DFT results

According to AM05, ordered Ta0.5Nb0.5Rh3 (P4/mmm) (-3% biaxial strain in the (001) plane) has a near-Fermi-level density of states (DOS, window half-width ≈ 0.2 eV) of 0.547 states/eV per atom.

According to MACE-MPA-0 (machine-learned potential), Ti5Sc3N8 (R-3m) (+2% uniaxial strain along [1-100]) has a cell volume per atom of 10.4 Å3/atom.

At the SevenNet-l3i5 (machine-learned potential) level, ScMnGe (Pnma) (remark: not the ground state) shows an isotropic shear modulus μ (Hill approximation) of 34.12 GPa, a VRH-averaged elastic modulus E of 89.21 GPa, an E − E(P-62m) of 27.29 meV/atom, a νH of 0.307, an isotropic aggregate VP of 4.636 km/s and a S-wave velocity of the polycrystalline material of 2.446 km/s.

According to DFT-HSE06, SnTi3 (Cmcm) has a theoretical bandgap of 0.00 eV.

According to PET-MAD-S 1.6 (machine-learned potential), SnCs2F2Br2Cl2 (Fmmm) has a cell volume per atom of 31.0 Å3/atom.

At the DFT-HSE06 level, CrVTi3N5 (R3m) (+2% biaxial strain in the (0001) plane) shows a near-Fermi-level density of states (DOS, window half-width ≈ 0.2 eV) of 0.213 states/eV per atom, a spin polarization P close to the Fermi level of -25.49 % and a largest single-site spin moment (m_max) of 2.539 μ_B.

According to DFT-PBEsol, ScRhSnAl4 (P4/mmm) (+1% biaxial strain in the (100) plane) has a cell volume per atom of 17.9 Å3/atom.

At the GW (G0W0@HSE06) level, Li2Mg2Ca3P4 (P-3m1) shows a theoretical lowest direct band-gap energy E_dir of 3.455 eV and a median photon energy hν for optical transitions of 5.725 eV.

At the DD-RSH-CAM level, ordered BeS0.5Se0.5 (I-42d) (-3% biaxial strain in the (100) plane) shows a theoretical bandgap of 3.77 eV.

According to MACE-MPA-0 (machine-learned potential), CoAlGe (Imma) has a S-wave velocity of the polycrystalline material of 2.516 km/s and a Debye temperature ΘD from the average sound velocity of 343.3 K.

According to DFT-PBEsol, Zr2CoPtCu2Sn2 (P-4m2) has a near-Fermi-level density of states (DOS, window half-width ≈ 0.2 eV) of 0.292 states/eV per atom, an isotropic shear modulus μ (Hill approximation) of 39.32 GPa, a VRH-averaged elastic modulus E of 109.0 GPa, a C11 of 232.5 GPa, a C12 of 97.75 GPa and a C13 of 148.3 GPa.

According to DFT (LDA), Mn2Mo2Cr3Ru (Pmmm) has a near-Fermi-level density of states (DOS, window half-width ≈ 0.2 eV) of 1.136 states/eV per atom, a spin polarization P close to the Fermi level of 19.17 % and a largest single-site spin moment (m_max) of 2.478 μ_B.

At the SCAN+rVV10 level, BiHf2As (R-3m) shows an E_form of -0.60 eV per atom.

According to MACE-MPA-0+D3(BJ) (machine-learned potential), MoCa2O5 (I4mm) has a lowest zone-center optical phonon frequency (negative if imaginary) of -139.5 cm⁻¹.

According to OFR2, AuV (P4/mmm) (-1.5% uniaxial strain along [001]) has a cell volume per atom of 14.9 Å3/atom.

At the PET-OMat-S (machine-learned potential) level, SnPtCa (P2_13) (remark: without LO-TO splitting) shows a highest-frequency Γ mode without LO–TO splitting of 183 cm⁻¹.